DFT results

## Rh(111) with its terrace covered by 4.0 F per nm², etch step *RhF + *F → RhF2(g) (the Rh is an adatom, and takes F from the terrace), periodic surface cell, 0.99 nm² in area
r2SCAN+rVV10 results
remark: not checked against measurements; its electronic state is in doubt; r2SCAN+rVV10's magnetism here may be an artefact
reaction energy (to the adsorbed products, before desorption): -0.48 eV
reaction energy (to the adsorbed product in its lowest form found): -0.66 eV

## clean ruthenium (0001) surface, reaction [CHO2]* + HfCl4 → Cl* + [CHO2]HfCl3* at a full inhibitor layer of HCOOH (bound by HCOOH → CHO2* + ½ H2; 7.6 per nm²), 1.57 nm² of surface per supercell
optB88-vdW//r2SCAN+rVV10 results
remark: not checked against measurements
reaction energy (from the separated reactants to the adsorbed products): -1.17 eV

## reaction dmap* → CH3N(CH3)CH2CH(CH2)O* + H* on Al-terminated θ-CuAl2(001), dmap: 1-dimethylamino-2-propoxide
rev-vdW-DF2 results
remark: not checked against measurements; the surface itself rearranges
reaction energy (each species adsorbed separately): 0.26 eV

## reaction RuI* → Ru* + I* on Ru/Si-terminated CsCl-type RuSi(110)
RPBE//rev-vdW-DF2 results
remark: this method puts whole depositions too far uphill
reaction energy (each species adsorbed separately): 0.33 eV